Formula; Space group; Case; Method; Substitutional energy [eV]
Ga3Al3As2Sb4; P1; Sn substituting for Sb (site 2 of 4), 1 in 8; MACE-MPA-0+D3(BJ) (machine-learned potential); 0.70